Calculated properties

With ωB97M(2)//PBE0-D3(BJ), we obtain for the gas-phase reaction SiH3Et → SiH4 + C2H4 (remark: not checked against measurements) a ΔH_rxn at 298 K of 123.8 kJ mol⁻¹.

With r2SCAN-D4//ωB97X-D3(BJ), we obtain for the gas-phase dissociative electron attachment e⁻ + BH(PH3) → B(PH3) + H⁻ (remark: not checked against measurements; a ground state's spin is unsure) an Eth (thermochemical, 0 K) of 3.46 eV.

Calculations on the W/W via interface, bcc (110) on both sides, with 3.5 Si atoms/nm² at the interface (lower layer first, close-packed rows parallel) with DFT (r2SCAN) (remark: this method missed its lab check; an idealized interface; the parted faces rebuild) yield a work of separation along the weakest cleavage plane of 6.07 J/m².

Calculations on S_Sn in a puckered SnS single layer without substrate with r2SCAN+rVV10 (remark: the same atoms are lower as another defect; one charge is never the lowest in HSE06 (negative U); such values missed their lab check) yield a (+1/0) charge transition level above the VBM of -0.04 eV, a (+1/0) charge transition level below the CBM of 1.91 eV, an ε(+1/0) vs. vacuum of -4.99 eV, a (0/−1) charge transition level above the VBM of 0.75 eV, a (0/−1) charge transition level below the CBM of 1.12 eV and an ε(0/-1) vs. vacuum of -4.21 eV.

Calculations on interstitial Cl inside the layer in free-standing monolayer BiOCl with hybrid DFT (HSE06) yield a stable defect charge q (EF = midgap) of 1 e, a maximum stable charge state of 1 e and a lowest accessible stable charge state q of 0.00 e.

Calculations on an In atom (bonded to 6 O; 2.60 Å from the defect) at interstitial H (charge +1; as a hydroxyl; nearest metals In at 2.6 Å, Ga at 2.6 Å, In at 2.7 Å, Ga at 2.7 Å and Ga at 3.0 Å) in amorphous In-Ga-Zn oxide (In:Ga:Zn = 2:2:1) with HSE06 on r2SCAN geometries (remark: such values missed their lab check, which had only other elements; a learned potential made the glass) yield a ¹¹⁵In NQCC (C_Q) of 352 MHz.

Calculations on the gas-phase reaction LiEt → Li + Et with a collision-limit estimate on CCSD(T)//PBE0-D3(BJ) (remark: not checked against measurements) yield a log10 of the upper limit to the high-pressure-limit rate constant (s⁻¹) at 200 °C of -2.0, a log10 of the upper limit to the high-pressure-limit rate constant (s⁻¹) at 300 °C of 1.2 and a log10 of the upper limit to the high-pressure-limit rate constant (s⁻¹) at 400 °C of 3.4.

With RPBE, we obtain for FeB-type hafnium monosilicide in Pnma, #62 (remark: not checked against measurements) a ballistic conductance per unit area across the (111) plane of 0.240 ×10¹⁵ S/m² and a ⟨G/A⟩ in the ballistic limit, averaged over all plane normals of 0.236 ×10¹⁵ S/m².

Calculations on the reaction C-H* + RuO4 → C-(RuO4·H)* at a full inhibitor layer of butylphosphonic acid (bound by BuPO3H2 + OH* → PC4H10O3* + H2O; 0.7 per nm²) on methylated amorphous SiO2 with 2.8 Si-CH3/nm² and 1.4 OH/nm² (model of SiOCH) (1.45 nm² periodic slab, gas held at 10 Pa) with transition-state theory on rev-vdW-DF2//r2SCAN+rVV10 (remark: not checked against measurements; one patch of a glass that a learned potential made; the slab may have a lower form; with estimated vibrations) yield a log10 of the net rate per site in s⁻¹ at 150 °C, ignoring competing reactions of -9.4, a log10 of the net rate per site in s⁻¹ at 250 °C, ignoring competing reactions of -7.9 and a log10 of the net rate per site in s⁻¹ at 350 °C, ignoring competing reactions of -8.4.

Calculations on an O atom (bonded to 1 Ga and 2 Zn; 3.69 Å from the defect) at an O vacancy (charge 0; the missing O was bonded to 2 Ga and 2 Zn; nearest metals Ga at 1.2 Å, Zn at 1.8 Å, Zn at 1.9 Å, Ga at 2.6 Å and Ga at 2.9 Å) in amorphous InGaZnO4 with a low mass density of 5.53 g cm⁻³ with DFT (r2SCAN) (remark: such values missed their lab check; a learned potential made the glass) yield a C_Q (e²qQ/h) of ¹⁷O of 5.14 MHz and a η (EFG) of 0.86.

Calculations on bis(ethylcyclopentadienyl)ruthenium adsorbed on a full inhibitor layer of trimethoxy(propyl)silane (bound by Si(nPr)(OMe)3 + H* → SiC5H13O2* + CH4O; 2.3 per nm²), less one molecule per cell, on hydroxylated monoclinic ZrO2 (-111) surface with a bridging OH density of 4.5 nm⁻² (1.33 nm² periodic slab, gas held at 10 Pa) with transition-state theory on optB88-vdW//r2SCAN+rVV10 (remark: not checked against measurements; with estimated vibrations) yield a log10 of the equilibrium site occupancy (fraction of sites) by the intact molecule at 250 °C, neglecting reactions of -1.3.

Calculations on Mn on Ru's site at the coherent twin boundary on (10-12) in Ru in P63/mmc with DFT (r2SCAN) (remark: not checked against measurements; this method probably overstates the magnetism) yield a segregation energy E_seg at the fault-plane site with the smaller atomic volume, negative if segregation is favourable of -0.354 eV.